Calculated properties

Q: What does EV93 give for K2NiF4-type Ba$_2$ZrO$_4$ (-4.5% (001) biaxial strain)?
A: The relative permittivity ε$_r$ (electronic contribution, averaged over directions) is 4.394, the n$_{avg}$ (long-wavelength limit, mean over directions) is 2.096 and the birefringence (n$_e$ − n$_o$) is -0.016.

Task: estimate the GGA-PBEsol result for monoclinic K$_2$MgGeSeS$_3$ (space group Cm).
Answer: relative permittivity ε$_r$ (electronic contribution, averaged over directions) 4.749 and n$_{avg}$ (long-wavelength limit, mean over directions) 2.179